Crystal	Space group	Case	Functional	Largest shift of a host atom [Å]
Cu8Sb	I4/mmm	neutral B interstitial, 27-atom cell	r²SCAN	0.147